Computed values

DD-RSH-CAM run on HfO2 (Pca21), interstitial Co (remark: this charge state isn't settled) finished: distance from the Co atom to its nearest neighbour, O (charge -2) = 1.99 Å, distance from the Co atom to its nearest neighbour, O (charge -3) = 2.00 Å